* tetragonal Au2SrSi2 [I4/mmm, tetragonal]: rSCAN (remark: doubtful: it includes the strain energy of another functional's geometry) energy of formation -0.50 eV per atom
* CaGaN [P4/nmm]: r2SCAN energy of formation -0.86 eV per atom